Computed values

[r2SCAN] As2CeHoO2Zn2 (No. 99): site moments without the 4f moments of Ho (Ce) = 0.89 μB